DFT results

1. cesium lithium fluoride (CsLiF2) (space group C2/c), element: Cs: r2SCAN avg. screening shift (Cs 3d5/2) 1.84 eV